| Crystal | Case | Theory | Calculated E_gap [eV] |
|---|---|---|---|
| Mo2 S6 W1 | two-dimensional crystal, +0.8% biaxial strain in its plane | HSE06@PBE | 2.33 |